[Zn(SO₄)₂(H₂O)₄]²⁻ dissolved in water, octahedral, singlet, ligand bound by 2 sulfuryl O; ligand, in any protonation state: sulfate by B3LYP-D4/C-PCM with 12 explicit outer waters → mean bond length from Zn to the ligand's sulfuryl O 2.093 Å, mean bond length from Zn to water 2.153 Å, number of hydrogen bonds donated to the outer waters 4, number of hydrogen bonds accepted from the outer waters 11